Within B3LYP, AlB2-type magnesium diboride (space group P6/mmm, #191) (remark: the same as without the splitting, since it is a metal in B3LYP) is found to have a highest phonon at Γ with LO-TO splitting of 736 cm⁻¹.